DFT results

clean (0001)-oriented α-Al2O3 surface, surface Al atom (bonded to 3 O, and to N of the adsorbate; 0.3 Å above the adsorbate-free surface's top heavy atom) beside intact adsorbed N2H4, coverage 0.73 per nm² by r2SCAN+rVV10 → minimum bond distance r_min(Al–O) 1.71 Å, distance from Al to its farthest bonded O neighbor 1.72 Å, bond length between surface Al and adsorbate N 1.96 Å